crystal & case & method & remark & (+1/−1) defect level below the bottom of the conduction band [eV] \\
\hline
one F atom replacing one O atom in a-InGaZnO4 cooled at a rate of 270 K ps⁻¹ & at an O position whose bonds measured 1.90 and 2.04 Å to Ga and 2.12 and 2.30 Å to In before the defect was created & HSE06 (relaxed in HSE06) & a learned potential made the glass; not checked against measurements; one site in one model & -0.88 \\